DFT results

formula; symmetry; case; theory; E_strained − E_unstrained [meV/atom]; average in-plane stress (σ_xx + σ_yy)/2 (tensile > 0) [GPa]
tetragonal SrAl2Te4; I422; ε_biax = -2.25% in the (001) plane, all other strains zero; WC; 7.038; -1.646